Calculated properties

Crystal, Case, Functional, Remark, Result
amorphous HfO2 with 6.7 OH per nm², "H2O adsorbed on a full inhibitor layer of isopropanol (bound by iPrOH + OH* → C3H7O* + H2O; 5.0 per nm²), 1.19 nm² cell, gas at 10 Pa", transition-state theory on r2SCAN+rVV10, this method missed its lab check on layers' densities and losses; one patch of a glass that a learned potential made, "log10(θ) at adsorption-desorption equilibrium for the intact molecule, 250 °C, reactions ignored -5.0"
bare Ru(0001), "reaction [C4H9S]* + AlH3(NMe3) → H* + [C4H9S]AlH2(NMe3) (AlH3(NMe3) = trihydrido(trimethylamine)aluminium) at a full inhibitor layer of butanethiol (bound by BuSH → C4H9S* + ½ H2; 5.7 per nm²), 1.57 nm² cell, gas at 10 Pa", transition-state theory on r2SCAN+rVV10, "not checked against measurements; from a constrained structure, not a true saddle; other bonds change too; the top may be a constrained point on the way into the layer; with estimated vibrations", "log10 of the prefactor of the reaction from the adsorbed state in s⁻¹ at 250 °C 12.1; lg(k/s⁻¹) for the reaction starting from the adsorbed state, 250 °C -10.0"